Computed values

Compound, Case, Functional, Remark, Result
"Si0.5Ge0.5(100)-(2×1), with one Cl on each dimer atom", "band of the Si-Cl stretch of Cl bonded to Si (mixed with the motion of the slab's own bonds; 4 modes per cell), 1.2 nm² cell", r2SCAN+rVV10, one random arrangement of the alloy, harmonic wavenumber of the lowest mode in the band 559 cm^-1; harmonic wave number of the uppermost mode in the band 575 cm^-1; harmonic wavenumber ν̃ probed by a surface-normal electric field 575 cm^-1; harmonic IR band position for light polarized parallel to the surface 560 cm^-1
Mg/Ti co-doped rocksalt GaN with 16.7% Mg and 16.7% Ti on the cation sites, "fully relaxed, single Ga32Mg8Ti8N48 SQS", r2SCAN, not checked against measurements, lattice parameter a 4.244 angstrom